gaseous Co(CO)2(NO)(N2) (name: dicarbonyl(dinitrogen)(nitrosyl)cobalt) was studied in ωB97X-D3(BJ), where its N-Co-N angle equals 115 degrees.